According to r2SCAN+rVV10, the (021) surface of monoclinic GaAg11GdAs3Se16 (Cm, #8) has a surface energy of 0.35 J/m2.
At the r2SCAN+rVV10 level, cubic SnIrTiLi (F-43m, #216) shows a magnetic moment of 0.00 μB/atom.
According to r2SCAN+U, monoclinic TiMnO4 (P2/c, #13) has a volume of 9.7 Å³/atom.
According to r²SCAN, Ta2Re5GeB2 (P4/mbm) has a density of 17.26 g/cm³, a cohesive energy of 7.26 eV/atom and a states at Fermi level of 0.537 per eV per atom.
According to r²SCAN, hexagonal Ni9Co3Mg2P7 (P-6, #174) has a formation energy of -0.55 eV/atom.
At the r²SCAN level, the (100) surface of orthorhombic Au2Ta (Immm, #71) shows a work function of 4.75 eV.
According to an optimally tuned hybrid (PBE-based, with a spin-orbit correction), orthorhombic CdSiN2 (Pna21, #33) has a computed excess of the least direct gap over the band gap, by the optimally tuned hybrid of 0.53 eV.
According to PBEsol, tetragonal GeTe (I4/mmm, #139) has a density of 5.95 g/cm³ and an energy above competing phases of 59 meV/atom. In the lab, GeTe (R3m) shows a density of 6.14 g/cm³.
According to r²SCAN, the (113) surface of orthorhombic MoW (Cmmm, #65) has a surface energy of 3.42 J/m2.
At the r²SCAN level, CuAu-ordered AlGaAs2 (P-4m2, #115) shows a bulk modulus of 74 GPa.
According to r²SCAN, orthorhombic In2PdCa (Cmcm, #63) has a formation energy of -0.71 eV/atom.
At the r2SCAN+U level, Sr3FeGaO6 (Cmcm) shows a magnetic moment of 0.00 μB/atom.
At the HSE06 level, monoclinic LiGdAg2Ir2S6O24 (Cc, #9) shows a computed band gap of 4.09 eV.
At the r2SCAN+rVV10 level, tetragonal Bi2Ti2CsO (P4/mmm, #123) shows a formation energy of -1.27 eV/atom.
According to r²SCAN, rhombohedral HfAl2MgN4 (R-3m, #166) has a magnetic moment of 0.00 μB/atom.
At the r2SCAN+rVV10 level, tetragonal Sn15AlCd7MoMg8As32 (P-4, #81) (remark: the magnetic order is undecided) shows a magnetic moment of 0.02 μB/atom.
According to r²SCAN, triclinic Ta4Ti4Sc17C21 (P-1, #2) has a shear modulus of 116 GPa and a Young's modulus of 276 GPa.
According to r²SCAN, the (001) surface of monoclinic Ta2Ti2C3 (C2/m, #12) has an adsorption energy of H by r2SCAN of -1.32 eV.
At the r²SCAN level, hexagonal Zr2Y6LaNaN10 (P-6m2, #187) shows a magnetic moment of 0.00 μB/atom.
According to HSE06, monoclinic Nb8SnO21 (P2/c, #13) has a computed band gap of 2.49 eV.
At the the study of a defect (r2SCAN+rVV10, along one configuration coordinate) level, an antimony atom occupying a tellurium lattice site in wurtzite BeTe shows a room-temperature width of the acceptor's emission band of 0.23 eV and a defect's Huang-Rhys factor of 2.6.
At the r²SCAN level, orthorhombic Ir2Y2CaGeSi2 (Cmcm, #63) shows a volume of 19.5 Å³/atom.
At the r2SCAN+rVV10 level, monoclinic PtNaCsTe3 (P21/m, #11) shows a formation energy of -0.73 eV/atom.
At the r²SCAN level, Cu2GaAlTe4 (I-4) shows a volume of 27.3 Å³/atom.